First-principles data

Ru2Rh2Co [R3m] by MACE-MPA-0 (machine-learned potential) -> E_form 0.10 eV/atom
In3Ga2P5 [#123] by WC+SOC -> density of states within about 0.2 eV of the Fermi energy 0.357 states/eV per atom
Ca2Au3As4 [#99] by LAK (remark: doubtful: it includes the strain energy of another functional's geometry) -> E_form -0.34 eV/atom
TaMoCo [P3m1] by DFT-PBEsol -> mean atomic volume 14.6 Å3/atom